First-principles data

crystal	space group	theory	enthalpy of formation [eV per atom]
AlGe₂As₃	No. 160	r2SCAN meta-GGA	-0.15
LiEuCu₂P₂	No. 164	r2SCAN meta-GGA	-0.80
Rb3AgTe2	R-3c	r2SCAN meta-GGA	-0.97
Li₂MnVO₄	No. 7	r²SCAN+U	-2.29
HoHgCd	Immm	r2SCAN meta-GGA	-0.44
RbSbF₆	No. 148	HSE06 hybrid DFT	-2.67
AgOsO₃	No. 12	r2SCAN meta-GGA	-0.79
Fe₂VSn	No. 139	DFT (PBE)	-0.03
Fe₈O₉	No. 147	r²SCAN+U	-1.47
CsRbPa2Se6	P4/mmm	r2SCAN meta-GGA	-1.64
FeMoBr₆	No. 9	r²SCAN+rVV10	-0.73
HfZr₃C₃N	No. 160	r2SCAN meta-GGA	-1.30
BaGeOsO₆	No. 149	r2SCAN meta-GGA	-1.87
NpSi	Pnma	r2SCAN meta-GGA	-0.62
CaBi₂Al₂O₇	No. 155	r2SCAN meta-GGA	-2.41
Li2HfN2	P42/nmc	r2SCAN meta-GGA	-1.23